formula & system & functional & remark & In 3d chemical shift in binding energy, referenced to the average of all In sites in the defect-free film [eV] \\
\hline
low-density amorphous structure of InGaZnO4 at 5.53 grams per cubic centimetre & In atom (with a share of the trapped electrons; neighbours O at 2.16, 2.22, 2.23 and 2.26 Å; nearest metal Zn at 2.95 Å; 2.74 Å from the defect) at interstitial H (charge -1; as a hydroxyl; nearest metals In at 2.6 Å, In at 2.7 Å, In at 2.9 Å, Ga at 3.1 Å and In at 3.3 Å) & HSE06 ΔSCF on r2SCAN geometries & not checked against measurements; a learned potential made the glass; metals trap two of the electrons, and in HSE06 such forms are almost never as stable as charge +1; without the cell's charged background, about 0.2 eV higher per unit of positive charge & -0.39 \\